compound; system; method; work function [eV]
BaNiO2; (100)-oriented film, ca. 14 Å thick, outermost oxygen exchanged for selenium; r2SCAN; 3.96